Compound, System, Method, Remark, Result
Si3Ge (P-4m2) with Te on 0.521% of the Si sites (1.9×10²⁰ cm⁻³), "ordered alloy, periodic array of neutral dopants, site beside 2 Si and 2 Ge, at the undoped r2SCAN lattice, site symmetry mm2, no spin-orbit coupling", r²SCAN, "not checked against measurements; another form is close in energy, and other methods may prefer it; the sampled k-points may miss some valleys", "Fermi level position above the CBM (pristine host, same electron density, compensating jellium) 0.296 eV"
ZnTe (F-43m) with Cl on 6.25% of the Te sites (1.1×10²¹ cm⁻³), "periodic array of neutral dopants, at the undoped r2SCAN+rVV10 lattice, no spin-orbit coupling", LAK on r2SCAN geometries, not checked against measurements, penetration of the Fermi level into the rigid conduction band of the undoped host filled with as many electrons 0.572 eV; D(EF) for rigid bands of the pure host at matched electron density 8.3e+21 per eV per cm³
AlP (F-43m) with Te on 1.56% of the P sites (3.8×10²⁰ cm⁻³), "periodic array of neutral dopants, at the undoped r2SCAN lattice, no spin-orbit coupling", r²SCAN, not checked against measurements, "Fermi level position above the CBM (pristine host, same electron density, compensating jellium) 0.234 eV"
"α-Ga2O3:Hf (R-3c) with Hf_Ga on 3.12% of Ga sites, 1.3×10²¹ cm⁻³", "neutral dopants on a regular lattice, r2SCAN cell of the dopant-free crystal, SOC off", HSE06 on r2SCAN geometries, not checked against measurements, Fermi energy EF above the conduction-band minimum (CBM) 1.297 eV